We ran DFT (PBEsol) on ZnCdMgO₃ (space group Cmc2₁, no. 36) and found that its E_f is -1.73 eV/atom.

When BiInZn₆ (space group R3̄m, no. 166) is calculated with PET-MAD-S 1.6 (machine-learned potential), the atomic volume is 19.2 Å^3/atom.